Calculated properties

formula, system, theory, remark, final-state energy relative to the isolated neutral site and gas-phase H2O [eV]
ordinary Si-O bond near the interface of SiO2 with 4H-SiC(11-20), "0.2 Å into the 4H-SiC from interface 1, total charge 0, reaction: Si-O + H2O → Si-OH + H-O", r2SCAN+rVV10, one path at one site in one model; may include a change elsewhere in the stack; the products have a lower arrangement; not checked against measurements, 1.45